Calculated properties

DFT (PBEsol) gives La/Al co-doped CaTiO3 perovskite (2 La replacing Ca and 2 Al replacing Ti per 8 f.u.) (one SQS supercell, lattice and ions fully relaxed) (remark: not checked against measurements; the perovskite cell's tilts and polarity may come from its cation order) an energy relative to 0.75 perovskite CaTiO3 + 0.25 perovskite LaAlO3 of 44.0 meV per formula unit.